compound  space group  functional  remark  energy of mixing from LiLaO2 and LiSbO2 in the P4/nmm structure [meV/atom]
Li₄LaSb₃O₈  I4mm, tetragonal  r2SCAN  doubtful: the cell and its end members may not have kept one structure  23.70
Li₂LaSbO₄  Imma, orthorhombic  SevenNet-0 (machine-learned potential)  doubtful: the cell and its end members may not have kept one structure  23.31